{"formula": "hydroxylated α-Al2O3(0001) slab carrying 15.3 bridging OH groups per square nanometer of surface", "case": "C atom (in C4H10AlO3; bonded to 2 H, C and Al; one of 2 alike) of the adsorbed product of the step O-AlEt2* + O3 → O-AlEt(CH2CH2-OOOH)* (earlier: AlEt3 monomer binds at O-H and loses Et as C2H6), adsorbate coverage of 0.73 per nm²", "xc": "r²SCAN ΔSCF on r²SCAN+rVV10 geometries", "remark": "not checked against measurements; the product may have lower forms", "C 1s binding energy shift relative to C bonded to 2 H, C and Al in gas-phase triethylaluminum [eV]": -2.03, "initial-state part of the C 1s binding-energy shift relative to C bonded to 2 H, C and Al in gaseous AlEt3 [eV]": -1.22, "final-state term of the C 1s CLS (total minus initial-state part) relative to C bonded to 2 H, C and Al in gaseous AlEt3 [eV]": -0.81}
{"formula": "*O3 → *O2 + *O on PF3*-precovered Ru(0001), 2.9 PF3* nm⁻²", "case": "1.02 nm² surface supercell", "xc": "RPBE//rev-vdW-DF2", "remark": "an adsorbed state may be short-lived; no saddle was found on the path", "maximum of the proposed path's energy profile (separately adsorbed products set to zero) [eV]": 5.30}
{"formula": "a free-standing (0001) film of 6 cation layers cut from hexagonal (P-3m1) La2O3", "case": "indexed on a 3.9 × 3.9 × 6.1 Å cell, 2×2 cell, bare, doped with 1 Sc for La per 53 Å² cell, dopants in the middle layers", "xc": "r²SCAN+rVV10", "remark": "not checked against measurements", "mean CN_eff(Sc)": 4.0, "avg. bond length (Sc) [angstrom]": 2.042, "mean Sc Bader charge [e]": 2.03, "mean change of the bond vectors well away from the dopants [angstrom]": 0.04}
{"formula": "(001) face of silicon (2×1 structure, rest of the surface covered with H)", "case": "band of the Si-H stretch of SiH3 bonded to Si (mixed with the Si-H stretch of SiH3 bonded to C; one mode per cell) at the reacting site after the step Si2H6(g) → SiH3* + SiH3* (at the two atoms of one dimer (bare Si and bare C)), 2.4 nm² supercell", "xc": "r²SCAN+rVV10", "remark": "not checked against measurements; the product may have lower forms", "out-of-plane IR intensity per cell [km/mol]": 3.7}